Simulation summary

scheelite-type barium tungstate, point defect Mn_W, substitution level 1/4 by BEEF-vdW -> total spin moment m_s of the cell 1 Bohr magnetons, maximum atom-resolved spin moment 0.789 Bohr magnetons
Mo2WGe3Si3 (space group #8), vanadium substitutional on molybdenum (next to 6 Ge and 4 Si), substitution level 1/6 by r2SCAN (remark: doubtful: it includes the strain energy of another functional's geometry) -> substitution energy E_sub 0.09 eV